Simulation summary

When an adlayer of N(CH₃)₂ on the Si-terminated (101̄2) surface of NbSi₂ (1.53 nm² cell) is calculated with RPBE//rev-vdW-DF2 (remark: not checked against measurements; the surface itself rearranges; a forced packing, past saturation; may be far too high, as forms that rebuild the surface were set aside), the mean formation energy per adsorbate (7.8 per nm², against CH4(g), NH3(g) and H2(g)) is 4.36 eV.

We ran r²SCAN on an O vacancy near the interface of amorphous HfO2 on amorphous InGa3Zn2O8 (5.5 Å into the amorphous HfO2 from interface 2, total charge 0, reaction: the O vacancy + H2 → 2 H on its cations) (remark: one path at one site in one model; the H2 is bound to the site; may include a change elsewhere in the stack; more than one step, with one saddle converged; a lower spin state wasn't relaxed; not checked against measurements) and found that its energy of the transition state relative to the neutral site alone and H2 in the gas is 0.94 eV.

When a freestanding ZrO₂ membrane with (111) faces and 5 cation layers, derived from the polar oIII polymorph (Pca2_1) (polar axis c, at +3% biaxial strain, with 1 × (OH⁻ added on the positive face and H⁺ added on the negative face) per 49 Å² cell) is calculated with r2SCAN+rVV10 (remark: not checked against measurements), the spacing between cation layers 1 and 2 (counted from the polarization's positive face) is 2.883 Å, the spacing between cation layers 2 and 3 (counted from the polarization's positive face) is 2.889 Å, the spacing between cation layers 3 and 4 (counted from the polarization's positive face) is 2.893 Å and the spacing between cation layers 4 and 5 (counted from the polarization's positive face) is 2.880 Å.

We ran r2SCAN+rVV10 on CH3 on N's site in free-standing monolayer h-BN (remark: one charge is never the lowest in HSE06 (negative U); the conduction band edge is a weakly bound state; such values missed their lab check) and found that its transition level below conduction band (-1/-2) is 0.45 eV.

We ran r2SCAN ΔSCF on a metal with a share of the trapped electrons at an O vacancy holding one H (charge -1; with two electrons trapped on metals) in a-InGaZnO₄ at a low density of 5.24 g/cm³ (remark: not checked against measurements; a learned potential made the glass; without the cell's charged background, about 0.2 eV higher per unit of positive charge; some sites may ionize in a larger cell; some sites include a lasting rearrangement of the glass; most sites are probably less stable than at charge +1) and found that its core-level In 3d binding-energy shift (relative to its element's mean in the defect-free film, mean over 23 sites where that is In) is -0.44 eV, its core-level In 3d binding-energy shift (relative to its element's mean in the defect-free film, lowest of 23 sites where that is In) is -1.25 eV, its core-level In 3d binding-energy shift (relative to its element's mean in the defect-free film, highest of 23 sites where that is In) is 0.39 eV, its core-level In 3d binding-energy shift (relative to its element's mean in the defect-free film, mean over the 12 sites where it's bonded to 3 O) is -0.38 eV and its core-level In 3d binding-energy shift (relative to its element's mean in the defect-free film, mean over the 9 sites where it's bonded to 4 O) is -0.61 eV.

We ran optB88-vdW//rev-vdW-DF2 on (CH₃)₃CN* on Mo(111) (1.55 nm² cell) (remark: not checked against measurements; a forced packing, past saturation) and found that its mean formation energy per adsorbate (5.8 per nm², against CH4(g), NH3(g) and H2(g)) is 3.29 eV.

When the reaction SnH4(g) → SnH3* + H* (dissociative adsorption; SnH3 goes to the Ge atom and H to the Si atom) at the two atoms of one dimer (bare Si and bare Ge) on unpassivated, adsorbate-free Si(001) surface, 2×1 (2.36 nm² cell) is calculated with transition-state theory on r2SCAN+rVV10 (remark: this method missed its lab check on barriers; a barrierless path may exist), the log10 of the rate constant of crossing the barrier in s⁻¹ (from the adsorbed state, 400 °C) is 11.7, the log10 of the rate constant of crossing the barrier in s⁻¹ (from the adsorbed state, 600 °C) is 11.8, the log10 of the rate constant of crossing the barrier in s⁻¹ (from the adsorbed state, 800 °C) is 11.9 and the log10 of the rate constant of crossing the barrier in s⁻¹ (from the adsorbed state, 1000 °C) is 11.9.

We ran HSE on an interstitial C atom in alpha-GeSe and found that its distance from the C atom to its nearest neighbour, Se (charge +2) is 1.94 Å, its distance from the C atom to its nearest neighbour, Se (charge +1) is 1.93 Å, its distance from the C atom to its nearest neighbour, Se (charge 0) is 1.93 Å and its distance from the C atom to its nearest neighbour, Se (charge -2) is 1.92 Å.